Calculated properties

isolated Al(ads) on biaxially strained Cu(110) (ε = −1.5%, compressive) by transition-state theory on PBEsol with r²SCAN+rVV10's prefactor (remark: not checked against measurements) => single-path hopping rate in the most favorable direction at 25 °C 2.3e+08 s⁻¹, single-path hopping rate in the most favorable direction at 100 °C 1.6e+09 s⁻¹, single-path hopping rate in the most favorable direction at 250 °C 1.5e+10 s⁻¹, single-path hopping rate in the most favorable direction at 400 °C 5.1e+10 s⁻¹